DFT results

HSE06 hybrid DFT gives CdI3 (C2) (+1.6% biaxial strain in the (100) plane) a calculated smallest direct gap of 2.881 eV and a median energy of the optical transitions of 6.299 eV.